- ordered ZnSn0.5Ge0.5N2 (Pc), -0.75% [001] uniaxial strain: PBE longest N bond length in the first coordination shell 2.124 Å, mean ε_trans 0.195 %
- CuCd2ZnO4 (Amm2): r²SCAN+D4 (remark: doubtful: it includes the strain energy of another functional's geometry) ΔHf -1.2 eV per atom